Formula; Symmetry; Theory; Result
tetragonal Y3ZnGa12 intermetallic; P4/mmm; r²SCAN; "Y 4d partial density of states at the Fermi level per eV per Y atom 0.37; Zn 3d partial density of states at the Fermi level per eV per Zn atom 0.010; Ga 4s partial density of states at the Fermi level per eV per Ga atom 0.081; Ga 4p partial density of states at the Fermi level per eV per Ga atom 0.20"
tetragonal yttrium nickel rhodium silicide YNiRhSi2; I-4m2; r²SCAN; "number of 4d electrons per yttrium atom in filled states 2.2; EF-referenced center of mass of the occupied Y 4d partial DOS -2.95 eV; number of 3d electrons per nickel atom in filled states 8.8; EF-referenced center of mass of the occupied Ni 3d partial DOS -2.54 eV; number of 4d electrons per rhodium atom in filled states 8.4; EF-referenced center of mass of the occupied Rh 4d partial DOS -3.53 eV"
monoclinic lanthanum arsenide LaAs2; Cc; r²SCAN; "electron effective mass at 11° from the normal to the ab plane 0.46 m₀; conduction-band effective mass at 11° from the a axis 0.51 m₀; b-axis electron effective mass 1.0 m₀"
orthorhombic Cs3AuSn4 intermetallic; Pmmn; r²SCAN; "theoretical smallest direct band-gap energy Eg,dir 1.03 eV; theoretical fundamental gap including spin–orbit effects 0.84 eV"
orthorhombic scandium iron phosphide Sc3Fe4P4; Immm; r²SCAN; DOS(EF) 0.57 per eV per atom
orthorhombic Y12Co5In intermetallic; Immm; r²SCAN; formation energy from the elements -0.17 eV per atom
ZrTaC; P3m1; r²SCAN; theoretical fundamental gap including spin–orbit effects 0.00 eV
monoclinic cesium lead cadmium sulfide Cs2PbCd2S4; C2/m; r2SCAN+rVV10; V/N 29.5 A^3/atom
cubic potassium lithium gadolinium chloride K2LiGdCl6; Fm-3m; HSE; theoretical bandgap 6.16 eV
monoclinic MoO2ICl; Cc; HSE; theoretical bandgap 1.19 eV
Y4Co2Zn3; P2/m; r²SCAN; formation energy from the elements -0.24 eV per atom
hexagonal calcium gallium nitride Ca3GaN3; P63/m; r²SCAN; non-SOC r2SCAN band gap 1.30 eV